Computed values

Task: estimate the r2SCAN+rVV10 result for the etch step CF3I(g) → CF3 (on 1 Hf and 1 O) + I (on 2 Hf) (CF3I breaking its C-I bond) on bare m-HfO2(-111) surface (1.31 nm² slab cell).
Answer: r(I-C) at the TS, bond broken 2.78 angstrom and lower bound on the imaginary-mode wavenumber of the transition state 271 cm^-1